DFT results

| Formula | Symmetry | Method | Incompressibility [GPa] |
|---|---|---|---|
| LaYTl2S4 | P2/m | MACE-MPA-0 (machine-learned potential) | 39 |
| Hf2Ir | P4/mmm, no. 123 | MACE-MPA-0 (machine-learned potential) | 157 |
| MgRh2PtB | P4/mmm, no. 123 | GGA-PBEsol | 199 |
| La3P2O | Immm, no. 71 | MACE-MPA-0 (machine-learned potential) | 81 |